DFT results

Cu2ZnSnSeS3 in P1, F on S's site, site 1a at 0.86 0.87 0.23 / DD-RSH-CAM / (-/+) defect level above the top of the valence band: 1.17 eV / (-/+) defect level below the bottom of the conduction band: 0.38 eV
Ta2Ni3S8 in Pbam, Tm on Ni's site, site 4g at 0.15 0.27 0 / HSE (remark: further charges may be stable; 4f levels left out) / (0/+) defect level above the top of the valence band: 0.96 eV / (0/+) defect level below the bottom of the conduction band: 0.13 eV
monoclinic ZrO$_{2}$, C-F pair (C$_{\mathrm{O}}$–F$_{\mathrm{i}}$) / PBE0 (remark: C_O–F_i(+2) can rearrange into a lower defect; C_O–F_i(0) can rearrange into a lower defect; the host may rearrange around C_O–F_i(0); C_O–F_i can rearrange into a lower defect) / (0/2+) defect level above the top of the valence band: 3.41 eV
BaZnP$_{2}$O$_{7}$ in P-1, O interstitial (O$_{\mathrm{i}}$) / r2SCAN with HSE06 band edges (remark: further charges may be stable) / (0/+) defect level above the top of the valence band: 1.25 eV / (0/+) defect level below the bottom of the conduction band: 5.26 eV / (2-/0) defect level above the top of the valence band: 2.88 eV / (2-/0) defect level below the bottom of the conduction band: 3.62 eV
monoclinic Ba$_{2}$BiSbO$_{6}$, Si-on-Sb substitution (SiSb) / r2SCAN with HSE06 band edges / (-/+) defect level above the top of the valence band: 0.74 eV / (-/+) defect level below the bottom of the conduction band: 2.07 eV
ordered Mg$_{0.5}$Cd$_{0.5}$SiAs$_{2}$ in I-4, vacancy on the As sublattice (VAs) / DD-RSH-CAM / (-/0) defect level above the top of the valence band: 0.86 eV / (-/0) defect level below the bottom of the conduction band: 1.08 eV
wurtsalt ZnZrN2 in P3m1, interstitial H / DD-RSH-CAM / (-/+) defect level above the top of the valence band: 2.50 eV / (-/+) defect level below the bottom of the conduction band: 0.89 eV
InSbS in C2/m, F-on-S substitution (FS) / r2SCAN+rVV10 with HSE06 band edges (remark: further charges may be stable) / (-/+) defect level above the top of the valence band: 0.88 eV / (-/+) defect level below the bottom of the conduction band: 0.52 eV
diamond (C), substitutional Pt (PtC) / HSE / (+/2+) defect level above the top of the valence band: 1.24 eV / (+/2+) defect level below the bottom of the conduction band: 4.07 eV / (0/+) defect level above the top of the valence band: 2.47 eV / (0/+) defect level below the bottom of the conduction band: 2.84 eV / (-/0) defect level above the top of the valence band: 3.97 eV / (-/0) defect level below the bottom of the conduction band: 1.33 eV
ordered Sr$_{0.25}$Ca$_{0.75}$Te in Cmmm, Te interstitial (Te$_{\mathrm{i}}$) / HSE / (0/+) defect level above the top of the valence band: 0.15 eV / (0/+) defect level below the bottom of the conduction band: 2.16 eV
Ba2ZnO3 in C2/c, interstitial O / HSE (remark: further charges may be stable) / (2-/0) defect level above the top of the valence band: 2.22 eV / (2-/0) defect level below the bottom of the conduction band: 2.19 eV
W$_{2}$MoSe$_{2}$S$_{4}$ in P-6m2, vacancy on the Se sublattice (VSe) / DD-RSH-CAM / (-/0) defect level above the top of the valence band: 1.38 eV / (-/0) defect level below the bottom of the conduction band: 0.18 eV